Computed values

Within optB88-vdW//r²SCAN+rVV10, the reaction MoOF3* + H2 → MoHOF2* + HF on O-MoOF₃*-bearing amorphous Al₂O₃ surface with 7.2 OH per nm², made by O-H* + MoOF₄ → O-MoOF₃* + HF (surface cell area 1.11 nm²) (remark: not checked against measurements; a lower path may exist; one patch of a glass that a learned potential made; the slab has a lower form) is found to have an energy barrier with respect to the adsorbed state of 1.38 eV and a transition-state energy referenced to the reactants at infinite separation of 1.28 eV. The reaction Ru(EtCp)* + H2 → RuH(EtCp)* + H* (with that H on an atom that held the fragment) on hydroxylated monoclinic ZrO2(-111), with 4.5 bridging OH per nm², carrying the product of O-H* + Ru(EtCp)(dmpd) → O-Ru(EtCp)* + Hdmpd (surface cell area 1.33 nm²) was studied in optB88-vdW//r²SCAN+rVV10 (remark: not checked against measurements; a barrierless path may exist; includes a rearrangement of the surface; the adsorbed and transition states count from slightly different forms of the surface; the reference surface relaxed to a lower form; the surface rearranged as it relaxed), where its energy barrier with respect to the adsorbed state equals 0.45 eV. The reaction C8H18O3P* + H2O → OctPO3H2 + OH* at a full inhibitor layer of octylphosphonic acid (bound by OctPO3H2 → PC8H18O3* + ½ H2; 5.4 per nm²) on bare W(110) (1.48 nm² cell) was studied in optB88-vdW//r²SCAN+rVV10 (remark: r2SCAN+rVV10 missed its lab check on layers' densities and losses), where its energy barrier with respect to the adsorbed state equals 0.50 eV, its transition-state energy referenced to the reactants at infinite separation equals 0.06 eV, its E(adsorbed products) − E(separated reactants) equals -0.05 eV, its E(separated products) − E(separated reactants) equals 2.57 eV and its by-product desorption energy equals 2.62 eV. The reaction Mo(cht)(CO)2* + H2 → MoH(CO)2(cht·H)* (and then MoC9H10O2 leaves to the gas) on AlN(0001), with NH2 on three in four of the top Al atoms and NH3 on the rest, carrying the product of Mo(cht)(CO)3 → Mo(cht)(CO)2* + CO (1.00 nm² cell) was studied in ωB97M-V//r²SCAN+rVV10 (remark: not checked against measurements; the polar slab has an unscreened field), where its energy barrier with respect to the adsorbed state equals 1.80 eV, its transition-state energy referenced to the reactants at infinite separation equals 1.70 eV, its E(adsorbed products) − E(separated reactants) equals 0.09 eV, its E(separated products) − E(separated reactants) equals 0.80 eV and its by-product desorption energy equals 0.71 eV. The reaction O-H* + Ru(EtCp)2 → O-Ru(EtCp)* + EtCpH (Ru(EtCp)2 = bis(ethylcyclopentadienyl)ruthenium) at a full inhibitor layer of butanethiol (bound by BuSH + OH* → C4H9S* + H2O; 5.8 per nm²) on hexagonal-phase La₂O₃(0001) hydroxylated to 10.0 OH groups/nm² (surface cell area 1.20 nm²) was studied in rev-vdW-DF2//r²SCAN+rVV10 (remark: not checked against measurements; crowded by its periodic images; from a constrained structure, not a true saddle; the slab has a lower form; the surface has many forms, and lower ones may exist), where its energy barrier with respect to the adsorbed state equals 12.77 eV. Within rev-vdW-DF2//r²SCAN+rVV10, the reaction O-H* + MoCl5 → O-MoCl4* + HCl on Si₀.₅Ge₀.₅(100) with OH on each dimer's Si and H on its Ge, on alternate sides of the row (surface cell area 1.22 nm²) (remark: r2SCAN+rVV10 missed its lab check on barriers; one random arrangement of the alloy) is found to have an energy barrier with respect to the adsorbed state of 0.65 eV and a transition-state energy referenced to the reactants at infinite separation of -0.80 eV. The reaction CCTBA → C12H9Co2O6* + H* (by C-H scission; CCTBA = dicobalt hexacarbonyl tert-butylacetylene) on clean Co(0001) (surface cell area 1.47 nm²) was studied in rev-vdW-DF2//r²SCAN+rVV10 (remark: r2SCAN+rVV10 missed its lab check on barriers), where its energy barrier with respect to the adsorbed state equals 0.23 eV and its transition-state energy referenced to the reactants at infinite separation equals -4.14 eV. Within optB88-vdW//r²SCAN+rVV10, the reaction C8H18O3P* + H2 → OctPO3H2 + H* at a full inhibitor layer of octylphosphonic acid (bound by OctPO3H2 + OH* → PC8H18O3* + H2O; 4.1 per nm²) on a-SiO₂ slab with 4.1 surface OH per nm² (surface cell area 1.45 nm²) (remark: r2SCAN+rVV10 missed its lab check on layers' densities and losses; one patch of a glass that a learned potential made; the reference surface relaxed to a lower form; the slab has a lower form) is found to have an energy barrier with respect to the adsorbed state of 1.57 eV, a transition-state energy referenced to the reactants at infinite separation of 1.48 eV, an E(adsorbed products) − E(separated reactants) of 0.77 eV, an E(separated products) − E(separated reactants) of 2.46 eV and a by-product desorption energy of 1.69 eV.